optB88-vdW//rev-vdW-DF2 run on CH₃* on Ru(0001) with C5H5 preadsorbed at 1.9 nm⁻², 1.59 nm² of surface per periodic cell (remark: the same calculation in rev-vdW-DF2 missed its lab check on clean surfaces) finished: binding energy to the surface (negative if bound) = -2.19 eV